Simulation summary

We ran ωB97M-V/SMD//B3LYP-D4 on the aqueous cleavage of the Zn-O bond of Zn(OH)(H2O)2-OZn(OH)(H2O)2 (a cluster model of an oxide of In, Ga, Zn or Sn, such as IGZO or ITO) by Cl⁻ (with 3 extra explicit water molecules and 1 M etchant, route where the new group first attaches to the metal) (remark: this method missed its lab check; the metal has fewer neighbors than in many solids, so may react far more easily than its film; the metal may hold too few waters; ωB97M-V's barriers on metals are below measured ones; forms with a further bridge, which can be much lower, were left out) and found that its contribution of the gas-phase electronic energy to Δ‡G at T = 25 °C is 26.9 kJ mol⁻¹, its continuum solvation contribution to the Gibbs energy of activation at 25 °C is 10.9 kJ mol⁻¹, its zero-point energy contribution to the Gibbs free energy of activation at 25 °C is -3.6 kJ mol⁻¹, its thermal correction to ΔH‡ at 25 °C (ZPE not included) is -2.5 kJ mol⁻¹ and its contribution of the entropy of activation to ΔG‡ at 25 °C (−TΔS‡) is 5.0 kJ mol⁻¹.